α-cristobalite SiO₂(101) slab with 4.9 single Si–OH groups per square nanometer of surface, reaction O-BCl(OH)* + H2O → O-B(OH)2* + HCl (co-reactant's ligand exchange; following O-H* + BCl3 → O-BCl2* + HCl and then O-BCl2* + H2O → O-BCl(OH)* + HCl; the grafted B is bonded to one O of the surface), computational cell spanning 1.63 nm^2 by transition-state theory on rev-vdW-DF2//r²SCAN+rVV10 (remark: r2SCAN+rVV10 missed its lab check on barriers) => log10 of the rate of crossing the barrier in s⁻¹ (from the gas at 1 Torr, per free site, 200 °C) 4.9, log10 of the rate of crossing the barrier in s⁻¹ (from the gas at 1 Torr, per free site, 300 °C) 4.3, log10 of the rate of crossing the barrier in s⁻¹ (from the gas at 1 Torr, per free site, 400 °C) 3.8, log10 of the rate constant of crossing the barrier in s⁻¹ (from the adsorbed state, 100 °C) 8.5, log10 of the rate constant of crossing the barrier in s⁻¹ (from the adsorbed state, 200 °C) 9.3, log10 of the rate constant of crossing the barrier in s⁻¹ (from the adsorbed state, 300 °C) 9.8